DFT results

amorphous InGaZnO4 (cooled at 3 K/ps), In atom (bonded to 6 O; 3.28 Å from the defect) at an O vacancy (charge 0; the missing O was bonded to 3 In and 1 Zn; nearest metals Zn at 1.7 Å, In at 1.8 Å, In at 2.6 Å, In at 3.1 Å and In at 3.3 Å); r²SCAN (remark: not checked against measurements; a learned potential made the glass; with the core hole its sign may differ); initial-state chemical shift of the In 1s binding energy from its mean in the defect-free film -0.57 eV; In 1s BE shift (initial state only, same atom, defective minus pristine) -0.04 eV
zinc-blende InAs, P_In, charge +2; HSE06; isotropic on-site force constant of P 10.8 eV/Å²
isolated neutral Hf–Re diatomic system, lowest electronic state found, relative to the separate atoms; scalar-relativistic Hartree-Fock (remark: not checked against measurements); V(r = 1 Å) 264.5 eV
a-Si3N4 with 4.3 NH2/nm² and 4.3 NH/nm², reaction N-H* + Hf(OiPr)4 → N-Hf(OiPr)3* + iPrOH (Hf(OiPr)4 = tetraisopropoxohafnium) at a full inhibitor layer of acetylacetone (enol) (bound by Hacac + NH2* → C5H7O2* + NH3; 3.4 per nm²), 1.16 nm² cell, gas at 10 Pa; transition-state theory on optB88-vdW//r2SCAN+rVV10 (remark: not checked against measurements; crowded by its periodic images; from a constrained structure, not a true saddle; its edge-sharing tetrahedra may be unusually reactive; one patch of a glass that a learned potential made; the final products' energy is unknown; the slab has a lower form; with estimated vibrations); log10 of the net rate per site in s⁻¹ at 150 °C, ignoring competing reactions -54.0; log10 of the net rate per site in s⁻¹ at 250 °C, ignoring competing reactions -44.4; log10 of the net rate per site in s⁻¹ at 350 °C, ignoring competing reactions -38.3
single Ru adatom at the triangular-microfacet B-type step edge of Ru(0001), Ag-substituted at every third edge site; r2SCAN+rVV10 (remark: the adatom is metastable, as it's lower once it enters or rearranges the surface; the program warned about an electronic state; functionals disagree on its spin; the slab's magnetism may be an artefact; the added element's arrangement is assumed); adatom energy at the step bottom relative to the terrace -0.670 eV
AlMe2Cl adsorbed on amorphous SiO2 with 4.1 F per nm², coverage 0.69 per nm², intact; r2SCAN+rVV10 (remark: one small patch, and a learned potential made the glass; the surface is metastable, as it has a lower form; at best metastable, as a reacted form is lower in r2SCAN+rVV10); shortest interfacial Al-F bond, adsorbate Al to substrate F 2.13 Å; largest Δr(Al–Cl) upon adsorption 0.033 Å
EtNH2 adsorbed on Si(100)-(2×1), with one Cl on each dimer atom, coverage 0.85 per nm², intact; rev-vdW-DF2//r2SCAN+rVV10 (remark: not checked against measurements); adsorption energy, negative when adsorption is favourable -0.46 eV
reaction Mo(PhMe)2* + O* → Mo(cyclo[C(CH2)CHCHCHCHCH])(PhMe)* + OH* on Mo(110); harmonic transition-state theory on RPBE//rev-vdW-DF2; log10 k_fwd (s⁻¹ per site, unit coverages) at 200 °C -1.0; log10 k_fwd (s⁻¹ per site, unit coverages) at 300 °C 1.3; log10 k_fwd (s⁻¹ per site, unit coverages) at 400 °C 3.0; 300 °C reverse rate constant per site at unit coverages, log10(k/s⁻¹) -6.5
gas-phase silylation reaction WF6 + Si2Cl6 → W(SiCl3)F5 + SiCl3F; transition-state theory with Eckart tunneling on ωB97M-V//ωB97X-D3(BJ) (remark: not checked against measurements); log10 of the fraction of collisions leading to reaction at 100 °C (high-pressure limit) -41.5; log10 of the fraction of collisions leading to reaction at 200 °C (high-pressure limit) -34.0; log10 of the fraction of collisions leading to reaction at 300 °C (high-pressure limit) -29.1; log10 of the fraction of collisions leading to reaction at 400 °C (high-pressure limit) -25.6
pristine RuAl(110), surface Ru atom (bonded to 6 Al and 4 Ru, and to C of the adsorbate; 0.1 Å above the adsorbate-free surface's top heavy atom; one of 2 alike) beside reacted tricarbonyl(2,3-dimethylbutadiene)ruthenium (split into C8H10O2Ru (on Al and Ru) and CO (on Ru)), coverage 1.00 per nm²; RPBE ΔSCF on r2SCAN+rVV10 geometries (remark: its lab check passed, but had no case like this; other products may be lower); Ru 3d5/2 chemical shift referenced to the substrate's own Ru 3d5/2 line 0.02 eV
Ag [Fm-3m], Se on Ag's site at the top of the slip by 1/6[11-2] on (111); PBEsol on r2SCAN geometries (remark: not checked against measurements); segregation energy at the site closest to the fault plane (negative = bound) -0.102 eV
orthorhombic Hf1 O2 [Pca21, No. 29], Al_Hf, charge 0, spin 1/2, about C1 symmetry, nucleus: Hf with 7 O at 2.04 to 2.27 Å, 3.69 Å from the atom with the most spin; HSE06 (remark: a lower, rearranged state exists; the electron may be partly the host's own; the isotropic part lacks core polarization); A_iso(¹⁷⁷Hf) -3.93 MHz; ¹⁷⁷Hf anisotropic hyperfine parameter b (A∥ = a + 2b) 0.11 MHz
bcc W(110) / Ir2Si-terminated MnP-type IrSi(101) junction, listed from the bottom up, matched at 15:4 surface cells, strained by up to 2.4%, close-packed rows parallel; LAK + Landauer transport (remark: the same calculation in r2SCAN missed its lab check on sharp joins of pure metals; an idealized interface; may not be converged; a lower structure may exist); AR 5.30 fΩ m²; R̄ (incident from bottom W) 82.6 %; mean interface reflection probability for electrons from the upper IrSi 46.3 %; Landauer G/A 0.1215 ×10¹⁵ S/m²
gaseous As(tBu)Cl2⁺, doublet, cation of: (tert-butyl)dichloroarsine; ωB97X-D3(BJ); central atom–ligand distance d(As–C) 2.094 Å; central atom–ligand distance d(As–Cl) 2.093 Å; carbon–arsenic–chlorine angle 108 degrees; ∠Cl–As–Cl 104 degrees
bare NiSi (010) substrate (Pnma axes, b < a, c), C atom (bonded to H, N and 2 C; one of 2 alike) of intact adsorbed SiH3(NiPr2), coverage 0.89 per nm²; r2SCAN+rVV10 (remark: the thin slab distorts; the surface is metastable, as it has a lower form); bond length d(C-H) 1.09 Å; bond length d(C-N) 1.52 Å; r(C-C) 1.52 Å; height h above the top non-H atom of the adsorbate-free slab 2.8 Å
bare TiN(100), reaction Ru(chd)(CO)3 → C9H7O3Ru* + H* (by C-H scission, on the surface's metal atoms; Ru(chd)(CO)3 = tricarbonyl(1,3-cyclohexadiene)ruthenium) at a full inhibitor layer of bis(dimethylamino)dimethylsilane (bound by SiMe2(NMe2)2 → SiC4H12N* + C2H6N*; 1.1 per nm²), less one molecule per cell,, 1.78 nm² cell, gas at 10 Pa; transition-state theory on rev-vdW-DF2//r2SCAN+rVV10 (remark: not checked against measurements; no saddle was found; the products lie above the transition state; with estimated vibrations); log10 of the reaction probability per impingement at T = 250 °C -4.7
4H-SiC [P63mc, No. 186], Nb_Si, on the quasi-cubic site of Si, net spin 0 μB at charge +1 and 1 μB at charge 0; r²SCAN (remark: such values missed their lab check); ΔE_rel at q = +1, initial geometry q = 0 0.35 eV; S (q = +1, from the q = 0 geometry) 6.7; effective mode energy in charge state +1, one-dimensional +1/0 configuration coordinate 43 meV; ΔE_rel at q = 0, initial geometry q = +1 0.32 eV; S (q = 0, from the q = +1 geometry) 6.4; effective mode energy in charge state 0, one-dimensional +1/0 configuration coordinate 40 meV
the aqueous equilibrium [RuF2(H2O)4]⁺ + F⁻ ⇌ [RuF3(H2O)3] + H2O; r2SCAN-D4/SMD//B3LYP-D4 with no outer waters (remark: the same calculation in ωB97M-V/SMD missed its lab check; the method's mean absolute error on like measurements is 8.8 log units); log K for binding at 25 °C 15.6
C in place of one Si atom 4.5 Å below the Si-terminated CoSi2(111) surface; rev-vdW-DF2 (remark: this method missed its lab check on pure metals; the thin clean slab is slightly more stable with its upper planes slid; a whole plane shifted sideways, so it may depend on the slab's size; in this small cell a structure with slid planes lies lower); ΔE_sub for C replacing Si, with μ(C) = E(CH4, gas) − 2 E(H2, gas) and μ(Si) = E(solid Si) per atom 3.92 eV